{"formula": "a single Ag adatom on Au(100)", "xc": "r2SCAN+rVV10", "adatom–surface-atom exchange energy [eV]": -0.027}